Calculated properties

- Sc3GaC (scandium gallium carbide) (space group Pm-3m): PBEsol V/N 17 Å³ per atom
- CoVSi2 (cobalt vanadium silicide) (space group P2_1): PBEsol V/N 12 Å³ per atom
- inverse Heusler Ti2CoSi: PET-OMat-S (machine-learned potential) V/N 14 Å³ per atom
- AlGa3N4 (aluminum gallium nitride) (space group P3m1): PBE V/N 12 Å³ per atom